At the r2SCAN+rVV10 level, Cd(0001)/Be2C(111), lattice match 2 shows a shortest nearest-neighbor distance across the interface of 2.77 angstrom and an interface dipole (ID) of 0.742 eV.